First-principles data

RPBE+D3 gives NaAlSi (sodium aluminum silicide) (space group P4/nmm, tetragonal) a D(E) averaged from about 0.2 eV below to about 0.2 eV above EF of 0.128 states/eV per atom. r²SCAN predicts that ScBSe3 (space group I-4m2, tetragonal) has a D(E) averaged from about 0.2 eV below to about 0.2 eV above EF of 0.302 states/eV per atom.